First-principles data

r2SCAN+rVV10 gives MoCl5 adsorbed on a full inhibitor layer of phenol (bound by phenol + OH* → C6H5O* + H2O; 4.1 per nm²), less one molecule per cell, on amorphous SiO₂ surface with an OH density of 4.1 nm⁻² (cell footprint 1.45 nm²) (remark: one patch of a glass that a learned potential made; the slab has a lower form) a minimum Mo(molecule)–C(inhibitor) distance of 3.15 Å, a h(Mo) of the precursor above the uppermost heavy atom of the unperturbed layer of -0.2 Å and a net charge of the adsorbed molecule by Bader charge analysis of -0.15 e.